{"formula": "(110)-oriented tetragonal Pt3Ag5 surface", "sg": "P4/mmm", "case": "4.0 Å thick film", "xc": "DFT-r2SCAN", "remark": "doubtful", "density of states N(E) averaged over approximately EF ± 0.2 eV [states/eV per atom]": 0.876}
{"formula": "(100)-oriented tetragonal LaMnFeSi2 surface", "sg": "I-4m2", "case": "7.9 Å thick film", "xc": "DFT-r2SCAN", "density of states N(E) averaged over approximately EF ± 0.2 eV [states/eV per atom]": 0.457, "spin polarization near the Fermi level [%]": 11.86, "max. atomic spin moment ms [μB]": 3.530}